DFT results

| Crystal | Space group | System | Method | Remark | Result |
|---|---|---|---|---|---|
| GaBNAs | P-6m2 | - | OFR2 | - | electron effective mass 0.13 m_e |
| CdZn3Te2S2 | Amm2 | - | r²SCAN+D3(BJ) | doubtful | static dielectric constant 10.1 |
| Zn3PdAg | C2/c | at 2.5 GPa | rev-vdW-DF2 | - | density of states within about 0.2 eV of the Fermi level 0.282 states/eV per atom |
| Cu2CdSnSeTe3 | Cm | -1.5% uniaxial strain along [010] | r²SCAN | - | volume 28.6 Å³/atom |
| Hf2MoSi6 | C222 | - | r²SCAN | - | lattice constant a 4.801 Å; lattice constant b 8.461 Å; lattice constant c 6.657 Å; density 7.632 g/cm³; mean distance to the nearest neighbour 2.577 Å |
| MgVRu2 | P4/mmm | - | HSE | - | density of states within about 0.2 eV of the Fermi level 0.467 states/eV per atom; mean Fermi velocity 5.065 10⁵ m/s |
| BaSrF2 | R-3m | - | GGA-PBEsol | - | elastic constant C13 23.93 GPa; elastic constant C33 64.20 GPa; elastic constant C44 16.88 GPa; Poisson's ratio (Hill average) 0.311; longitudinal speed of sound in a polycrystal 3.856 km/s; transverse speed of sound in a polycrystal 2.020 km/s |
| YTeBr | Pmmn | - | rVV10 | - | volume 35.0 Å³/atom |